First-principles data

NaTaO3 (Pnma, #62) (at 3 GPa) was studied in GLLB-SC, where its electron band mass equals 1.69 mₑ.
Sr2ScAuO6 (Fm-3m, #225) was studied in GGA-PBEsol (remark: without LO-TO splitting), where its highest phonon wavenumber at q = 0 (without LO–TO splitting) equals 790 cm⁻¹.
Cs5AgAs2 (R-3m, #166) was studied in PET-OMat-S+D3(BJ) (machine-learned potential), where its E_form equals -0.33 eV/atom.
C28H32CdO9 (C2, #5) was studied in r2SCAN+D3(BJ) (remark: doubtful: the cell isn't fully relaxed), where its calculated E_gap equals 3.07 eV.
FeNi12Ag3 (P4/mmm) was studied in HSE (remark: doubtful: the cells may be in different spin or electronic states, so their differences needn't come from the stated change), where its net magnetization equals 0.75 μB per atom.
Cr2NiSn3 (Cmmm) was studied in HSE (remark: doubtful), where its cell volume per atom equals 20.3 Å^3/atom.
SrCaAsN (Cmcm) (on the lattice of SrCaAuN) was studied in HSE, where its calculated E_gap equals 0.00 eV.
MoCl3 (Pm-3m, #221) was studied in r²SCAN, where its electronic density of states near the Fermi level (within about 0.2 eV) equals 1.163 states/eV per atom and its average band velocity magnitude at EF equals 3.622 10⁵ m/s.
Within DFT-LDA, BeCd4Te5 (I-4) is found to have a cell volume per atom of 29.9 Å^3/atom.
Au2Ge (Fm-3m, #225) was studied in GGA-PBEsol, where its single-crystal elastic constant C44 equals 17.00 GPa, its νH equals 0.441, its polycrystalline P-wave velocity equals 3.121 km/s, its shear sound speed (polycrystalline) equals 1.012 km/s and its Debye temperature (elastic) equals 128.4 K.
Li2CdSTe (P3m1) was studied in GGA-PBEsol (remark: without LO-TO splitting), where its highest phonon wavenumber at q = 0 (without LO–TO splitting) equals 321 cm⁻¹.
Within DFT-LDA, C2N4O4Te3 (C2/c, #15) (ε_[010] = -2.4%, uniaxial) is found to have a calculated direct gap Eg,dir of 0.717 eV.